Simulation summary

Task: estimate the r²SCAN result for Ba$_{3}$Zn$_{4}$Ge$_{2}$ (barium zinc germanide) (C2/m, no. 12).
Answer: length of lattice vector a 12.48 Å, length of lattice vector b 4.413 Å, lattice constant c 9.169 Å, crystal density 5.423 g cm⁻³, mean nearest-neighbor separation 2.860 Å and β angle of the conventional unit cell 96.83 deg

Task: estimate the SevenNet-0 (machine-learned potential) result for Gd2Pd4Si3Ge (Amm2).
Answer: mean atomic volume 17.8 A^3/atom

Q: What does GGA-PBEsol give for a (10-10)-cut slab of CrPdP (chromium palladium phosphide) (approx. thickness 11 Å, Mn instead of the outermost Cr)?
A: The mean density of states in a window of roughly ±0.2 eV centred on E$_{F}$ is 0.494 states/eV per atom, the DOS spin polarization near E$_{F}$ is -2.32 % and the maximum site-projected spin moment is 3.524 μ_B.

Q: What does GGA-PBEsol give for Ag2HgSiSeTe3 (Cm) (remark: doubtful: the gap is so narrow that the bands may be crossed or inverted)?
A: The calculated lowest direct band-gap energy E$_{dir}$ is 0.125 eV.

Task: estimate the optB88-vdW result for a neutral P-on-Ga antisite defect (P$_{Ga}$) (site 7 of 7) in Ga$_{7}$P$_{2}$As$_{4}$Sb (Cm, no. 8) (42-atom cell, μ$_{i}$ = μ$_{i}$(pure element)) (remark: doubtful: it includes the strain energy of another functional's geometry).
Answer: defect formation energy 2.40 eV

Q: What does MACE-MPA-0 (machine-learned potential) give for the (101) facet of BaRh$_{2}$B$_{2}$ (barium rhodium boride) (I4/mmm, no. 139) (film 11.0 angstroms in thickness)?
A: The surface energy is 1.22 J/m2.

Task: estimate the N12-SX result for the (100) facet of Sr$_{2}$TeH$_{2}$ (I4/mmm, no. 139) (film 12.3 angstroms in thickness).
Answer: calculated VBM–CBM gap 0.85 eV

Task: estimate the r2SCAN+SOC result for a Sr substitutional on Ca (Sr$_{Ca}$) in CaFeCoC$_{2}$ (calcium iron cobalt carbide) (I-4m2, no. 119) (1/5 substitution).
Answer: mean density of states in a window of roughly ±0.4 eV centred on E$_{F}$ 0.406 states/eV per atom

Task: estimate the r2SCAN+D3(BJ) result for a neutral Pt vacancy defect (Vac$_{Pt}$) (site 2 of 5) in Pt$_{5}$S$_{4}$Se$_{5}$Te (P3m1, no. 156) (45-atom supercell).
Answer: mean radial shift ⟨Δr⟩ of the defect's first neighbours (negative if inward) 0.165 Å and maximum host-atom displacement Δr$_{max}$ 0.335 Å

Task: estimate the r²SCAN result for the (001) facet of beryllium diphosphide (P4$_{1}$2$_{1}$2, no. 92) (film 4.2 angstroms in thickness).
Answer: electron affinity (EA) 4.01 eV

Task: estimate the optB86b-vdW result for a Pt substitutional on Al (Pt$_{Al}$) (next to 2 Co and 6 Ru) in Ru-Co-Al compound Ru$_{2}$CoAl$_{3}$ (Fmmm, no. 69) (1/12 substitution) (remark: doubtful: it includes the strain energy of another functional's geometry).
Answer: ΔE$_{sub}$ 1.62 eV

Q: What does GGA-PBEsol give for a Sn substitutional on As (Sn$_{As}$) in Pt$_{5}$GaAs (platinum gallium arsenide) (P4/mmm, no. 123) (1/4 substitution)?
A: The mean density of states in a window of roughly ±0.4 eV centred on E$_{F}$ is 0.310 states/eV per atom.

Q: What does r²SCAN give for a neutral Sr vacancy defect (Vac$_{Sr}$) (site 2 of 2) in BaSr$_{3}$S$_{4}$ (barium strontium sulfide) (P4/mmm, no. 123) (32-atom supercell) (remark: doubtful: the moment doesn't fit the electron count, so bands are partly filled on this k-mesh)?
A: The total magnetization of the cell is 1.784 μ_B and the maximum site-projected spin moment is 0.252 μ_B.

Q: What does r²SCAN give for the (100) facet of ScNbSi (scandium niobium silicide) (P4/nmm, no. 129) (film 3.8 angstroms in thickness)?
A: The surface energy is 1.89 J/m2.

Q: What does HSE06 give for rhombohedral europium oxyfluoride?
A: The net magnetic moment μ is 2.00 Bohr magnetons per atom.

Task: estimate the HSE06 result for ZnCd$_{3}$S$_{3}$Te (P3m1, no. 156).
Answer: length of lattice vector a 4.190 Å, lattice constant c 13.84 Å, crystal density 4.944 g cm⁻³, mean nearest-neighbor separation 2.515 Å and shortest interatomic contact 2.342 Å

Task: estimate the EAM (force field) result for the (10-11) facet of Pd-Ni compound Pd$_{2}$Ni$_{3}$ (R-3m, no. 166) (film 4.5 angstroms in thickness).
Answer: surface energy 1.75 J/m2

Q: What does HSE06 give for the (110) facet of iron metagermanate clinopyroxene (C2/c, no. 15) (film 13.0 angstroms in thickness) (remark: doubtful: it includes the strain energy of another functional's geometry)?
A: The surface energy is 0.73 J/m2.

Q: What does r²SCAN give for a neutral H interstitial in LaZnSi (I41md) (30-atom cell)?
A: The mean density of states in a window of roughly ±0.4 eV centred on E$_{F}$ is 0.512 states/eV per atom.

Task: estimate the WC result for a Ta substitutional on Sr (Ta$_{Sr}$) in SrCaGe (strontium calcium germanide) (P31m, no. 157) (1/9 substitution) (remark: doubtful: it includes the strain energy of another functional's geometry).
Answer: ΔE$_{sub}$ 3.60 eV

Q: What does HSE06 give for the (10-10) facet of Ti-In-Al compound Ti$_{3}$In$_{3}$Al$_{2}$ (P-62m, no. 189) (film 12.8 angstroms in thickness)?
A: The calculated VBM–CBM gap is 0.00 eV.

Q: What does PET-OMAD-S (machine-learned potential) give for the Rh-Cu compound Rh$_{5}$Cu (C2/m, no. 12)?
A: The mean atomic volume is 13.2 A^3/atom.

Q: What does GGA-PBEsol give for the (11-20) facet of TaWMo$_{2}$C$_{4}$ (tantalum tungsten molybdenum carbide) (P3m1, no. 156) (film 7.3 angstroms in thickness)?
A: The workfunction is 4.37 eV.

Q: What does r²SCAN give for a Ge substitutional on Al (Ge$_{Al}$) (site 1 of 5) in Ti-Ru-Al compound Ti$_{3}$Ru$_{8}$Al$_{5}$ (I4mm, no. 107) (1/10 substitution)?
A: The mean density of states in a window of roughly ±0.4 eV centred on E$_{F}$ is 0.607 states/eV per atom.